DFT results

At the r2SCAN+rVV10 level, trigonal MgCu2Te2 (space group P-3m1) shows a net magnetic moment of 0.00 μB/atom. According to r²SCAN, trigonal Hf2CN4 (space group P-3m1) (remark: without LO-TO splitting) has a highest zone-center phonon frequency of 2112 cm-1. At the r²SCAN level, triclinic LiGeAsO5 (space group P-1) shows a density of 4.66 g/cm³, an energy above competing phases of 82 meV/atom and a cohesive energy of 4.49 eV/atom. At the HSE06 with spin-orbit coupling where it matters, at 300 K level, monoclinic Y2Ca2NaAsS4 (space group C2/m) (carriers: holes) shows a density-of-states mass of the holes in HSE06 of 0.85 mₑ. According to HSE06, chalcopyrite zinc germanium phosphide has an assured complexity factor of the electrons in HSE06 of 4.2, an assured density-of-states mass of the electrons in HSE06 of 1.00 mₑ, a least vertical distance from the electrons' band to the next, near its edge, in HSE06, up to 5 eV of 0.00 eV and a mean mass of the heavier carrier in HSE06 of 0.43 mₑ. At the r²SCAN level, tetragonal osmium tetraboride (space group P4_2/nmc) shows a shear modulus of 248 GPa and a Young's modulus of 599 GPa. At the Meep, on r2SCAN+rVV10 with the gap of HSE06 level, rhombohedral Sc2Te2Se (space group R-3m) (gap: HSE06, wavelength: 193, period: 100, width: 30, height: 150) shows a wire-grid extinction ratio at 193 nm of 22.6 dB and a wire-grid transmittance at 193 nm of 28 %. According to r²SCAN, Tl2Ta2Si3O12 (space group P213) has a density of 6.57 g/cm³, an energy above competing phases of -14 meV/atom and a cohesive energy of 6.36 eV/atom. At the HSE06 level, orthorhombic Cu3Na3SeS2 (space group Pmmn) shows a computed band gap of 1.51 eV. According to r²SCAN, cubic ordered W0.5Mo0.5Tc (space group Fm-3m) has a computed band gap of 0.00 eV. At the r2SCAN with independent particles and HSE06's gap, at long wavelengths level, triclinic Mg2AsI6Br (space group P-1) shows a long-wave birefringence by independent particles of 0.131 and a long-wave refractive index by independent particles of 1.93. According to r²SCAN, tetragonal MnLa3N5 (space group I4/mcm) has a density of 6.81 g/cm³, an energy above competing phases of -2 meV/atom, a cohesive energy of 5.57 eV/atom and a states at Fermi level of 0.36 per eV per atom.